First-principles data

## ordered Ga1.5Al0.5O3 (space group Cm, No. 8), +1% uniaxial strain along [010]
DFT-PBEsol results
remark: doubtful
hole effective mass (harmonic mean over directions): 3.284 m0

## CoAg (space group P-6m2, No. 187), -1% uniaxial strain along [11-20]
MACE-MPA-0 (machine-learned potential) results
mean atomic volume: 14.7 Å^3/atom

## Ge2Sn (space group P3m1, No. 156), -2.25% biaxial strain in the (0001) plane
DFT-PBE results
ε⊥ (normal to the (0001) plane): 1.063 %

## ordered TiSi0.5Ge0.5 (space group C2/m, No. 12), -1.2% biaxial strain in the (010) plane
DFT-PBE results
mean atomic volume: 15.3 Å^3/atom